DFT results

HSE06 gives BeCu2SnTe4 (I-4) a calculated smallest direct gap of 0.962 eV.

r²SCAN+rVV10 predicts that C6H6 (Pbca, #61) has an electron effective mass of 1.61 electron masses.

TPSS gives D022 VAl3 (I4/mmm, #139) a density of states within about 0.2 eV of the Fermi level of 0.238 states/eV per atom and a mean Fermi velocity of 1.986 10⁵ m/s.

PET-OMat-S (machine-learned potential) gives CoPd4Zn (P4/mmm) a shear modulus (Hill average) of 57.59 GPa, a Young's modulus (Hill average) of 153.6 GPa, an elastic constant C11 of 236.9 GPa, an elastic constant C12 of 86.40 GPa, an elastic constant C13 of 135.9 GPa and an elastic constant C33 of 192.9 GPa.

HSE06 predicts that La3Li2Ga2 (C2/m, #12) has a volume of 27 Å³ per atom.

WC predicts that BaLaS2Br (P4/nmm, #129) has a density of states within about 0.2 eV of the Fermi level of 0.199 states/eV per atom.

PBEsol gives SmTi2FeN (P4/mmm, #123) (3 GPa) a magnetic moment of 1.4 μB per atom.

HSE06 predicts that NaCu2VSe4 (P-42m) (remark: doubtful) has a hole mass (harmonic mean over directions) of 0.636 m_e.

vdW-DF2 gives Ir2PtNi (Pmm2, #25) a density of states within about 0.2 eV of the Fermi level of 1.217 states/eV per atom and a mean Fermi velocity of 3.155 10⁵ m/s.

optPBE-vdW gives Cd2InSbO6 (R3, #146) a lowest optical phonon at the zone centre (negative if imaginary) of 86.59 cm⁻¹.

r²SCAN+D3(BJ) gives C2Sb2O6S2 (C2/c, #15) (6 GPa) a hole mass (harmonic mean over directions) of 0.892 m_e.

CHGNet 0.3.0 (machine-learned potential) gives IrAl2 (Fm-3m, #225) (under uniaxial strain of +1% in the [111] direction) a volume of 17 Å³ per atom.

HISS gives CoNiAg2Al6 (Amm2, #38) a density of states within about 0.2 eV of the Fermi level of 0.174 states/eV per atom.

PET-OMat-S (machine-learned potential) gives SrCaFeGeO6 (P42/mmc) a transverse speed of sound in a polycrystal of 4.165 km/s and an elastic Debye temperature of 607.5 K.

r2SCAN predicts that ordered TiGa0.5Al1.5 (R-3m, #166) (constrained to the Hf2GaAl3 lattice) has an elastic constant C44 of 80.58 GPa, a Poisson's ratio (Hill average) of 0.144, a longitudinal speed of sound in a polycrystal of 6.936 km/s, a transverse speed of sound in a polycrystal of 4.472 km/s and an elastic Debye temperature of 569.7 K.

r2SCAN predicts that MnFeCd (Pnma, #62) (constrained to the MnFeGa lattice) has a calculated band gap of 0.0 eV.